Computed values

formula, symmetry, system, functional, remark, E_vac − EF [eV], lab value
HfCuSiAs, P4/nmm, "(100) surface, 5.4 Å film", r²SCAN+SOC, -, 4.7, -
ZrPtPdIn(110) surface, F-43m, 9.3 Å film, hybrid DFT (HSE06), -, 4.0, -
SrAuZn3(100) surface, I4mm, 6.4 Å film, vdW-DF3-opt1, -, 3.5, -
Pt2Ag3, -, "(110) film, about 9 Å thick ({210} on the underlying cubic axes), with Cu for the outermost Ag", DFT (PBEsol), -, 5.0, -
La3Y2Au3, -, "(001) film, about 11 Å thick (on the ordered crystal's own axes), with Sc for the outermost Y", DFT (PBEsol), -, 3.0, -
θ-CuGa2, P4/mmm, "(001) surface, 11.5 Å film", DFT (r2SCAN), doubtful, 4.8, -
SrIr2In2(100) surface, P4/nmm, 6.7 Å film, r²SCAN+rVV10, -, 3.8, -
ScPt2In, -, "(110) film, about 7 Å thick", hybrid DFT (HSE06), -, 4.3, -
rutile-type WO2(101) surface, -, 9.4 Å film, rev-vdW-DF2, -, 4.1, WO2 (P21/c): work function = 4.95 eV
SrMgAu2Ge2(11-20) surface, P-3m1, 4.4 Å film, DFT (PBEsol), -, 4.1, -
VTa2NbC4(11-20) surface, R3m, 4.6 Å film, hybrid DFT (HSE06), -, 4.1, -
RhPt3Pd3(0001) surface, R-3, 9.0 Å film, hybrid DFT (HSE06), -, 5.4, -
Sc5PSe4(100) surface, I4/m, 8.5 Å film, HSE03, -, 2.8, -
TaVCrC2(11-20) surface, R3m, 8.9 Å film, optPBE-vdW, -, 4.2, -
HfNb2Se6, -, "Sb substituting for Nb in a sheet, 1 in 6", DFT (PBEsol), -, 5.3, -
CsIF, I4/mmm, "(001) surface, 10.5 Å film", DFT (r2SCAN), -, 6.3, -